{"compound": "Cmcm FeAl6(100) on Ia-3 Y2O3(110)", "method": "r2SCAN+rVV10", "remark": "this method failed a lab check: work of separation", "ideal work of separation (W_sep) [J/m^2]": 1.42}
{"compound": "hexagonal WC(10-10) covered by monoclinic Nb6C5(11-1)", "method": "r2SCAN+rVV10", "ideal work of separation (W_sep) [J/m^2]": 3.64, "minimum distance across the interface d_min [angstrom]": 1.41, "contact potential difference [eV]": -1.11}
{"compound": "tetragonal BaTiO3(100) covered by tetragonal LaOBr(001)", "method": "r2SCAN+rVV10", "ideal work of separation (W_sep) [J/m^2]": 0.494, "minimum distance across the interface d_min [angstrom]": 2.87, "interface dipole potential step ΔV [eV]": -0.941}
{"compound": "hexagonal YSi2(11-20) covered by hexagonal TaSi2(0001)", "method": "r2SCAN+rVV10", "ideal work of separation (W_sep) [J/m^2]": 2.53, "minimum distance across the interface d_min [angstrom]": 2.58, "contact potential difference [eV]": 0.379}